Simulation summary

gaseous PCl2(SH), name: dichloro(sulfanyl)phosphine by ωB97M-V without VV10//ωB97X-D3(BJ) (remark: not checked against measurements) -> mean static electronic polarizability 11.5 Å³